Calculated properties

monoclinic HfO2 [P21/c], Si on Hf's site next to W on Hf's site, charge -2, spin 1, about C1 symmetry | PBEsol on HSE06 geometries (remark: may be spin-contaminated) | integrated spin density summed over all Hf sites: 0.10 electrons | integrated spin density summed over all O sites: 0.36 electrons | integrated spin density summed over all Si sites: -0.52 electrons | integrated spin density summed over all W sites: 2.05 electrons